Simulation summary

Formula  Space group  System  Theory  Remark  Result
reactant-side complex (gas-phase protolysis, Al(CH3)2Cl + H2O2 → Al(CH3)(OOH)Cl + CH4)  -  in the singlet electronic state  ωB97X-D3(BJ)  -  entropy at 298 K and 1 bar relative to the separated reactants -164.8 J/(mol K); total Hirshfeld charge on the first reactant's atoms -0.20 e
am-Ga2O3  -  O atom (bonded to 3 Ga at 1.83 to 1.89 Å), melt-quench model no. 7, without defects  LAK on r2SCAN geometries  such values missed their lab check; a learned potential made the glass  quadrupole coupling C_Q of ¹⁷O 4.65 MHz
InP  -  H–vacancy defect pair (H_i–V_In), charge -1, spin 1/2, about Cs symmetry, nucleus: P with 4 In at 2.56 to 2.57 Å, 4.06 Å from the atom with the most spin, mean of 2 alike  PBEsol on HSE06 geometries  the isotropic part lacks core polarization; in a test radical the isotropic part was over 25% off the all-electron value  isotropic ³¹P hyperfine coupling a 29.2 MHz; axial ³¹P hyperfine coupling b (A∥ = a + 2b) 17.4 MHz
Cl adatom on Si-terminated PtSi(011) (b < a < c setting) with 5.1 Cl nm⁻² preadsorbed  -  surface cell area 1.58 nm²  rev-vdW-DF2  this method missed its lab check on clean surfaces; the surface itself rearranges; the layer rearranges into a higher form than its reference, and a lower one may exist  adsorption energy (negative if bound) -2.43 eV; change in adsorption energy from the clean surface (positive if weaker) 1.39 eV
MgO  -  N–F defect pair (N_O–F_O), charge 0, atom: F with 6 Mg at 2.14 to 2.28 Å, part of the defect  r2SCAN  -  Bader charge of F (ground state) -0.94 e
the reaction N2O* → NO* + N* on Ru(0001) precovered with 4.9 C2H5 per nm²  -  1.02 nm² cell  harmonic transition-state theory on RPBE//rev-vdW-DF2  the layer has a lower arrangement that the search missed; the layer rearranges into a higher form than its reference, and a lower one may exist; the search may have missed a lower arrangement of the layer; the reactant is unbound in this method, so this means little  log10 of the forward rate constant in s⁻¹ (200 °C) 11.5; log10 of the forward rate constant in s⁻¹ (300 °C) 11.8; log10 of the forward rate constant in s⁻¹ (400 °C) 11.9
NH2/NH-terminated β-Si3N4(0001) with 6.0 NH2 nm⁻² and 6.0 NH nm⁻²  -  C atom (in a molecule with no bond to the surface; bonded to 2 O and C) of intact adsorbed EtCOOH, adsorbed at an areal density of 0.67/nm²  PBEsol ΔSCF on r2SCAN+rVV10 geometries  not checked against measurements; less sure, as electrons probably drifted into a level that the hole pulls down  core-level C 1s binding-energy shift (relative to C bonded to 2 O and C in gaseous EtCOOH) -2.34 eV
fcc Cu Σ7 (321)[-111] symmetrical tilt boundary containing In  -  one impurity atom per 0.96 nm²  r2SCAN  this method missed its lab check  segregation energy from a substitutional site in bulk Cu (negative if bound) (most stable site) -0.77 eV
the third transition state in the aqueous cleavage of the Si-Si bond of SiH(SiH3)2-SiH3 (a cluster model of silicon) by F⁻  -  3 further explicit waters, etchant at 1 mol/L, associative path; at this point: Si-O forms and H transfer  ωB97M-V/SMD//B3LYP-D4  -  intrinsic atomic orbital charge on the central Si 0.72 e; intrinsic atomic orbital charge on the leaving Si -0.06 e; Si-O Wiberg bond order (forming bond) 0.26
clean TiN(100) slab  -  C atom (in C2H5; bonded to 3 H and C) of the adsorbed product of the step ZnEt2 → ZnEt* + Et*, adsorbed at an areal density of 0.86/nm²  PBEsol ΔSCF on r2SCAN+rVV10 geometries  not checked against measurements; the product may have lower forms  core-level C 1s binding-energy shift (relative to C bonded to 3 H and C in gaseous ZnEt2, after adding the adsorbate-free surface's work function) -2.65 eV
shorted metal-ferroelectric-metal structure of Pca2_1 HfO2(001) with W(110) as top and bottom electrodes  -  8 cation planes thick, bcc W strained to fit the film, abrupt single-domain model, polarization counted from cubic fluorite, with 1/2 O removed for each outermost cation at its top interface, polarized toward the top interface  RPBE on r2SCAN+rVV10 geometries  not checked against measurements  shift of the top interface's electron barrier from the stoichiometric interface's -0.81 eV
a-Ga-Zn-O (cation ratio Ga:Zn = 1:2)  -  O atom (bonded to 1 Ga and 2 Zn at 1.80 to 1.91 Å), melt-quench model no. 5, without defects  r2SCAN with semicore states  such values missed their lab check; a learned potential made the glass; the sign means little, as η is near 1  quadrupole coupling C_Q of ¹⁷O 5.27 MHz
Ni(iPr-dad)2 adsorbed on Al-terminated NiAl(100)  -  iPr-dad: 1,4-diisopropyl-1,4-diazabutadiene  optB88-vdW//rev-vdW-DF2  the same calculation in rev-vdW-DF2 missed its lab check  adsorption energy (negative if bound) -2.91 eV; formation energy (against Ni(s), CH4(g), NH3(g) and H2(g)) 12.50 eV
bare bixbyite In2O3(111)  -  C atom (bonded to 3 H and Si; C-Si 1.85 Å) of intact adsorbed SiMe2(NMe2)2, coverage 0.56 per nm²  PBEsol ΔSCF on r2SCAN+rVV10 geometries  its lab check passed, but had no case like this  core-level C 1s binding energy (from the vacuum level of the adsorbate-free surface, calibrated to one measured line) 289.66 eV
cubic Y2O3  Ia-3  H–vacancy defect pair (H_i–V_Y), charge -1, spin 1/2, on the Y site with 6 O at a mean 2.28 Å, about C1 symmetry, nucleus: Y with 6 O at 2.21 to 2.35 Å, 2.34 Å from the atom with the most spin  DD-PBE0 on HSE06 geometries  this charge is never the stable one; the isotropic part lacks core polarization  isotropic ⁸⁹Y hyperfine coupling a 6.28 MHz; axial ⁸⁹Y hyperfine coupling b (A∥ = a + 2b) 0.18 MHz
WO3  P21/c  N on the O site, Wyckoff position 4e, coordinated by 2 W at 1.97 Å on average  HSE06  the host's gap is unsure; not checked against measurements  transition level above valence band (+5/-1) 1.93 eV; transition level below conduction band (+5/-1) 1.23 eV
α-quartz GeO2  P3121  Mg migration by the interstitial mechanism, path: the lowest for long-range travel along one line, charge +2  HSE06  a rival form or path lies close; not checked against measurements  migration volume (positive if pressure raises the barrier) 4.6 Å³; slope of the migration barrier with tensile biaxial strain in the (001) plane -47 meV/%; slope of the migration barrier with tensile strain under uniaxial stress along [100] (minimum over orientations) -34 meV/%; slope of the migration barrier with tensile strain under uniaxial stress along [100] (maximum over orientations) 16 meV/%
the aqueous conversion of [Cr(C2H5O7P2)(OH)(H2O)3]⁻ (octahedral, quartet, ligand bound by 2 phosphoryl O, protonated at alcohol O and phosphoryl O) to [Cr(C2H4O7P2)(H2O)4]⁻ (octahedral, quartet, ligand bound by 2 phosphoryl O, protonated at alcohol O)  -  balanced by liquid water; ligand, in any protonation state: 1-hydroxyethane-1,1-diphosphonate  PBE0-D3(BJ)/SMD//B3LYP-D4 with no outer waters  not checked against measurements  standard Gibbs energy change at 25 °C 6.1 kJ/mol
ZnSe  -  interstitial Mn atom  r2SCAN with HSE06 band edges  a lower state may be missing; less sure for a partly filled d or f shell; the host's gap may be too narrow  transition level above valence band (+2/+1) 1.80 eV; transition level below conduction band (+2/+1) 0.62 eV
AlN  -  Ti–Ca defect pair (Ti_Al–Ca_Al), charge -1, spin 1/2, about Cs symmetry, nucleus: Al with 4 N at 1.86 to 1.90 Å, 3.12 Å from the atom with the most spin, mean of 2 alike  PBEsol on HSE06 geometries  -  quadrupole coupling eQVzz/h of ²⁷Al -2.48 MHz; net spin on the atom (in its Voronoi cell) 0.013 electrons
CH2CCHN on the (101) face of Al/Cu-terminated θ-CuAl2  -  -  rev-vdW-DF2  the surface itself rearranges  shortest bond from adsorbate C to surface Cu 2.10 Å; shortest bond from adsorbate C to surface Al 1.99 Å; shortest bond from adsorbate N to surface Al 1.93 Å; longest C-H bond length within the adsorbate 1.10 Å; longest C-C bond length within the adsorbate 1.43 Å; C-N bond length within the adsorbate 1.42 Å
anatase (TiO2)  -  Y on the Ti site, spin-polarized, total moment 1 μB at charge state 0 and 0 μB at charge state -1  HSE06  the same atoms are lower as another defect; such barriers missed their lab check, and real ones can be far lower  classical capture barrier from the configuration-coordinate curves (electron capture at charge 0) 0.26 eV
C  Fd-3m  Mg on C's site next to O on C's site, charge -1, spin 1/2, about Cs symmetry, nucleus: C with 4 C at 1.53 to 1.55 Å, 2.32 Å from the atom with the most spin, mean of 2 alike  r2SCAN on HSE06 geometries  -  net spin on the atom (in its Voronoi cell) 0.042 electrons
gas-phase dissociation PtCp(OH) → Pt(OH) + Cp  -  -  CCSD(T)//ωB97X-D3(BJ)  not checked against measurements  bond dissociation energy at 0 K 3.60 eV